First-principles data

When ZnGeP₂(101) grown on B₆P(01-12) is calculated with r2SCAN+rVV10 with HSE06 band edges, the valence band offset of the film with respect to the substrate is 1.28 eV and the conduction band offset of the film with respect to the substrate is -0.0568 eV.
We ran r2SCAN+rVV10 with HSE06 band edges on tetragonal HfO₂(001) grown on YN(100) and found that its valence band offset of the film with respect to the substrate is -3.32 eV and its conduction band offset of the film with respect to the substrate is 1.92 eV.
We ran r2SCAN+rVV10 with HSE06 band edges on tetragonal ZrO₂(001) grown on AgYTe₂(001) and found that its valence band offset of the film with respect to the substrate is -3.98 eV and its conduction band offset of the film with respect to the substrate is 0.277 eV.
When Rb₂PbCl₆(100) grown on HfO₂(010) (Pbca) is calculated with r2SCAN+rVV10 with HSE06 band edges, the valence band offset of the film with respect to the substrate is -0.222 eV and the conduction band offset of the film with respect to the substrate is -3.95 eV.
We ran r2SCAN+rVV10 with HSE06 band edges on Fm-3m Cs2PbCl6(110) on F-43m ZnS(110) and found that its valence band offset of the film with respect to the substrate is -1.92 eV and its conduction band offset of the film with respect to the substrate is -2.91 eV.
We ran r2SCAN+rVV10 with HSE06 band edges on I41/a SrAu2O4(110) on P-4m2 AlInP2(100) [zincblende (110)] and found that its valence band offset of the film with respect to the substrate is -0.903 eV and its conduction band offset of the film with respect to the substrate is 0.0382 eV.
When Aea2 Si2CN4(100) on R-3m LiCoO2(0001) is calculated with r2SCAN+rVV10 with HSE06 band edges, the valence band offset of the film with respect to the substrate is 0.130 eV and the conduction band offset of the film with respect to the substrate is 1.65 eV.
When Bi₂Te₂S(0001) grown on ferroelectric orthorhombic HfO₂(100) is calculated with r2SCAN+rVV10 with HSE06 band edges, the valence band offset of the film with respect to the substrate is 3.08 eV and the conduction band offset of the film with respect to the substrate is -2.73 eV.
When P-4m2 InGaAs2(100) [zincblende (110)] on Pmc21 ScAlN2(010) [wurtzite (10-10)] is calculated with r2SCAN+rVV10 with HSE06 band edges, the valence band offset of the film with respect to the substrate is 1.77 eV and the conduction band offset of the film with respect to the substrate is -1.88 eV.
When XeF₂(211) grown on BaSnO₃(100), fit 2 is calculated with r2SCAN+rVV10 with HSE06 band edges, the valence band offset of the film with respect to the substrate is -1.71 eV and the conduction band offset of the film with respect to the substrate is -0.412 eV.
We ran r2SCAN+rVV10 with HSE06 band edges on BaTe₂(100) grown on ZnCO₃(10-14) and found that its valence band offset of the film with respect to the substrate is 3.88 eV and its conduction band offset of the film with respect to the substrate is -0.880 eV.
We ran r2SCAN+rVV10 with HSE06 band edges on ZrSe₂(0001) grown on hexagonal BN(0001) and found that its valence band offset of the film with respect to the substrate is 0.834 eV and its conduction band offset of the film with respect to the substrate is -3.84 eV.